Formula, System, Functional, Remark, Result
"2-atom Co cluster on hydroxylated monoclinic HfO2(-111), with 2.3 terminal OH and 2.3 bridging OH per nm²", "lowest form found, unreacted with the surface", rev-vdW-DF2, the same calculation in r2SCAN+rVV10 missed its lab check, "binding energy per atom relative to isolated adatoms (positive = bound) 0.28 eV; energy to remove one atom from the cluster as an isolated adatom 0.55 eV; energy per atom relative to the bulk metal 2.49 eV; average binding energy per atom of the supported cluster, free-atom reference (positive = bound) 2.68 eV"
"(NH2 + H)/AlN(10-10) at full coverage (one NH2 atop each surface Al, one H atop each surface N)", "band of the Al-N stretch of NH2 bonded to Al (one mode per cell) at the reacting site after the step N-H* + SiMe3(NMe2) → N-SiMe3* + HNMe2, 0.9 nm² cell", PBEsol, "not checked against measurements; the product may have lower forms; rough, from few k-points", "infrared band strength per cell, summed over the two in-plane axes 19 km/mol"
"layered hexagonal ZnO doped with 25 cat% Ca, held flat", "clamped to the wurtzite phase's (0001) plane at +2% biaxial strain, one quasi-random Zn36Ca12O48 cell", LDA, not checked against measurements, unit-cell parameter a 3.390 Å; c-axis lattice parameter 4.671 Å
"ZrF4 (β polymorph), (100) surface", "ligand transfer F* + Zn(CH3)2 → CH3* + ZnF(CH3), which hands CH3 to a top Zr atom (originally bonded to 6 F), 1.54 nm² cell", RPBE//r2SCAN+rVV10, not checked against measurements, E_ads of the reactant prior to reaction (more negative = stronger binding) 0.56 eV; reaction energy ΔE = E(separated products) − E(separated reactants) 1.38 eV; E(adsorbed products) − E(separated reactants) 0.63 eV; energy change on desorption of the gaseous product 0.76 eV